{"compound": "Pb2CdWO6", "space_group": "R3, no. 146", "method": "DFT-HSE06", "calculated direct band gap [eV]": 3.72}
{"compound": "anatase TiO2", "space_group": "I41/amd, no. 141", "method": "DFT-HSE06", "calculated direct band gap [eV]": 4.03, "calculated density [g/cm^3]": 3.91, "experiment": "smallest direct gap 3.5 eV (anatase), density 3.9 g/cm³ (anatase, specific gravity)"}
{"compound": "rock-salt PbSe", "space_group": "Fm-3m", "method": "DFT-HSE06", "calculated direct band gap [eV]": 0.72, "experiment": "smallest direct gap 0.29 eV (rocksalt, 300 K, direct)"}
{"compound": "Sr2RuH6", "space_group": "Fm-3m, no. 225", "method": "DFT-HSE06", "calculated direct band gap [eV]": 3.71}
{"compound": "Na3Ti2O2(PO4)2F", "space_group": "Fmm2, no. 42", "method": "DFT-HSE06", "calculated direct band gap [eV]": 5.66}
{"compound": "TlF", "space_group": "Cmcm, no. 63", "method": "DFT-HSE06", "calculated direct band gap [eV]": 3.34}
{"compound": "Na2PtCl4", "space_group": "P4/m", "method": "DFT-r2SCAN", "calculated direct band gap [eV]": 1.83}
{"compound": "SiI3", "space_group": "R-3, no. 148", "method": "HSE06+D3", "calculated direct band gap [eV]": 3.80, "calculated density [g/cm^3]": 4.36}